- (11-20) RhCo5Ni surface in R3m, 3.8 Å thin film: PBEsol electron work function 4.53 eV